Calculated properties

According to ωB97M-V/SMD//B3LYP-D4, the first transition state in the aqueous cleavage of the Si-Si bond of Si(SiH3)(OH)2-SiH3 (a cluster model of silicon) by F⁻ (6 further explicit waters, etchant at 1 mol/L, associative path; at this point: Si-F forms) has a Wiberg bond index of the Si–Si bond to the leaving group of 0.87, a net atomic charge of the silicon centre from intrinsic atomic orbitals of 1.12 e, a leaving-silicon IAO charge of 0.26 e and a forming-bond Si–F Wiberg index of 0.21.
At the ωB97M-V/SMD//B3LYP-D4 level, the first transition state in the aqueous oxidation of the Si-Si bond of Si(OH)$_3$-SiH(SiH$_3$)$_2$ (a cluster model of silicon) by H$_2$O$_2$ (3 further explicit waters, etchant at 1 mol/L, multistep oxidation; at this point: Si-O forms and H transfer) shows a Wiberg bond index of the Si–Si bond to the leaving group of 0.85, a net atomic charge of the silicon centre from intrinsic atomic orbitals of 1.54 e, a leaving-silicon IAO charge of -0.09 e and a forming-bond Si–O Wiberg index of 0.36.
At the ωB97M-V/SMD//B3LYP-D4 level, the second transition state in the aqueous cleavage of the Si-Si bond of SiHF2-SiH3 (a cluster model of silicon) by OH⁻ with N(CH3)4⁺ (3 further explicit waters, etchant at 1 mol/L, its parts already together, associative path; at this point: Si-Si breaks and H transfer) shows a Wiberg bond index of the Si–Si bond to the leaving group of 0.19, a net atomic charge of the silicon centre from intrinsic atomic orbitals of 1.73 e and a leaving-silicon IAO charge of -0.28 e.
At the ωB97M-V/SMD//B3LYP-D4 level, the second transition state in the aqueous oxidation of the Si-Si bond of Si(NH2)3-SiH3 (a cluster model of silicon-rich nitride) by peracetic acid (3 further explicit waters, etchant at 1 mol/L, multistep oxidation; at this point: 2 Si-O bonds form, Si-Si breaks and O-O breaks) shows a Wiberg bond index of the Si–Si bond to the leaving group of 0.69, a net atomic charge of the silicon centre from intrinsic atomic orbitals of 1.47 e, a leaving-silicon IAO charge of 0.33 e and a forming-bond Si–O Wiberg index of 0.05.
According to ωB97M-V/SMD//B3LYP-D4, the first intermediate in the aqueous cleavage of the Si-Si bond of Si(OH)2-Si on an edge of a ten-atom cage cut from silicon and capped with H, as on a (100) face (a cluster model of silicon) by NH2O⁻ (3 further explicit waters, etchant at 1 mol/L, associative path; at this point: adduct) has a Wiberg bond index of the Si–Si bond to the leaving group of 0.84, a net atomic charge of the silicon centre from intrinsic atomic orbitals of 1.23 e and a leaving-silicon IAO charge of -0.06 e.
According to ωB97M-V/SMD//B3LYP-D4, the second transition state in the aqueous oxidation of the Si-Si bond of SiH(OH)-Si on an edge of a ten-atom cage cut from silicon and capped with H, as on a (100) face (a cluster model of silicon) by peracetic acid with HF (3 further explicit waters, etchant at 1 mol/L, its parts already together, multistep oxidation; at this point: Si-O forms, Si-Si breaks and O-O breaks) has a Wiberg bond index of the Si–Si bond to the leaving group of 0.76, a net atomic charge of the silicon centre from intrinsic atomic orbitals of 0.85 e and a leaving-silicon IAO charge of -0.02 e.
According to ωB97M-V/SMD//B3LYP-D4, the first transition state in the aqueous cleavage of the Si-Si bond of Si(OH)3-SiH2PH2 (a cluster model of phosphorus-doped silicon) by F⁻ (3 further explicit waters, etchant at 1 mol/L, associative path; at this point: Si-F forms) has a Wiberg bond index of the Si–Si bond to the leaving group of 0.86, a net atomic charge of the silicon centre from intrinsic atomic orbitals of 1.55 e, a leaving-silicon IAO charge of 0.27 e and a forming-bond Si–F Wiberg index of 0.21.
According to ωB97M-V/SMD//B3LYP-D4, the first-formed intermediate of Si-Si bond scission in SiH(SiH$_3$)$_2$-SiH$_3$ (cluster model of silicon) by OH⁻ in aqueous solution (2 further explicit waters, etchant at 1 mol/L, associative path; at this point: adduct) has a Wiberg bond index of the Si–Si bond to the leaving group of 0.96, a net atomic charge of the silicon centre from intrinsic atomic orbitals of 0.41 e, a leaving-silicon IAO charge of 0.33 e and a Wiberg bond index of the newly formed Si–O bond of 0.40.
At the ωB97M-V/SMD//B3LYP-D4 level, the first transition state in the aqueous cleavage of the Si-Si bond of SiF3-Si(SiH3)2GeH3 (a cluster model of SiGe) by HF (3 further explicit waters, etchant at 1 mol/L, associative path; at this point: Si-F forms and H transfer) shows a Wiberg bond index of the Si–Si bond to the leaving group of 0.92, a net atomic charge of the silicon centre from intrinsic atomic orbitals of 1.69 e, a leaving-silicon IAO charge of -0.21 e and a forming-bond Si–F Wiberg index of 0.13.
According to ωB97M-V/SMD//B3LYP-D4, the intermediate in aqueous H$_2$O$_2$ oxidation of the Si-Si bond of Si(SiH$_3$)F$_2$-SiH$_3$, a silicon cluster model (4 further explicit waters, etchant at 1 mol/L, multistep oxidation; at this point: adduct) has a Wiberg bond index of the Si–Si bond to the leaving group of 0.90, a net atomic charge of the silicon centre from intrinsic atomic orbitals of 1.17 e, a leaving-silicon IAO charge of 0.31 e and a Wiberg bond index of the newly formed Si–O bond of 0.48.
At the ωB97M-V/SMD//B3LYP-D4 level, the second transition state in the aqueous oxidation of the Si-Si bond of Si(OH)3-SiH2CH3 (a cluster model of carbon-doped silicon) by peracetic acid (3 further explicit waters, etchant at 1 mol/L, multistep oxidation; at this point: H transfer) shows a Wiberg bond index of the Si–Si bond to the leaving group of 0.83, a net atomic charge of the silicon centre from intrinsic atomic orbitals of 1.50 e and a leaving-silicon IAO charge of 0.53 e.
At the ωB97M-V/SMD//B3LYP-D4 level, the first transition state in the aqueous oxidation of the Si-Si bond of SiH(OH)-Si on an edge of a ten-atom cage cut from silicon and capped with H, as on a (100) face (a cluster model of silicon) by H2O2 with F⁻ (3 further explicit waters, etchant at 1 mol/L, its parts already together, multistep oxidation; at this point: Si-O forms and 2 H transfers) shows a Wiberg bond index of the Si–Si bond to the leaving group of 0.93, a net atomic charge of the silicon centre from intrinsic atomic orbitals of 0.78 e, a leaving-silicon IAO charge of 0.00 e and a forming-bond Si–O Wiberg index of 0.30.
According to ωB97M-V/SMD//B3LYP-D4, the first reaction intermediate for F⁻(aq) cleaving the Si-Si bond of SiH$_2$(SiH$_3$)-SiH$_3$ (a silicon cluster model) (4 further explicit waters, etchant at 1 mol/L, associative path; at this point: adduct) has a Wiberg bond index of the Si–Si bond to the leaving group of 0.98, a net atomic charge of the silicon centre from intrinsic atomic orbitals of 0.42 e, a leaving-silicon IAO charge of 0.34 e and a Wiberg bond index of the newly formed Si–F bond of 0.27.
According to ωB97M-V/SMD//B3LYP-D4, the second intermediate in the aqueous oxidation of the Si-Si bond of SiF3-SiH2F (a cluster model of silicon) by HO2⁻ (3 further explicit waters, etchant at 1 mol/L, multistep oxidation; at this point: with the bond whole) has a Wiberg bond index of the Si–Si bond to the leaving group of 0.85, a net atomic charge of the silicon centre from intrinsic atomic orbitals of 1.56 e and a leaving-silicon IAO charge of 0.91 e.